DFT results

When a surface Ir atom (bonded to 9 Ir, and to Co of the adsorbate; 1.2 Å below the adsorbate-free surface's top heavy atom; one of 2 alike) beside reacted dicobalt hexacarbonyl tert-butylacetylene (split into C10H10Co2O4 (on Ir), CO (on Ir and O) and CO2 (with O from the slab, with no bond to the surface)) on 0.25 ML O(fcc)/Ir(111)-(2×2) (at a coverage of 0.98/nm²) is calculated with RPBE ΔSCF on r2SCAN+rVV10 geometries (remark: its lab check passed, but had no case like this; other products may be lower), the Ir 4f7/2 core-level binding energy (CLBE, Fermi-level reference, aligned to one measured peak) is 60.35 eV and the ΔBE(Ir 4f7/2) vs. the substrate peak is -0.46 eV.